Computed values

Task: estimate the scalar-relativistic CCSD(T) result for a neutral Mg atom interacting with a neutral Cl atom in vacuum (collision: head-on, energy: CM frame, electronic state: lowest found) (remark: not checked against measurements).
Answer: apsis of the collision at 1 eV 1.645 Å, apsis of the collision at 3 eV 1.569 Å, apsis of the collision at 10 eV 1.407 Å, apsis of the collision at 30 eV 1.174 Å, apsis of the collision at 100 eV 0.847 Å and apsis of the collision at 300 eV 0.609 Å